Sr5Ga2 (C2/c) / r2SCAN+SOC (remark: doubtful: it includes the strain energy of another functional's geometry) / formation enthalpy: -0.28 eV per atom
MgRh2Pt (P4/mmm), Cd substituting for Mg, 1 in 8 / HSE06 / electronic DOS in a window of about ±0.4 eV centered on the Fermi energy: 0.494 states/eV per atom
C3MoTaTi2 (P-1) / HSE06 / calculated band gap: 0.00 eV
CGa2Mo2 (P63/mmc) / LDA (remark: doubtful: it includes the strain energy of another functional's geometry) / formation enthalpy: -0.20 eV per atom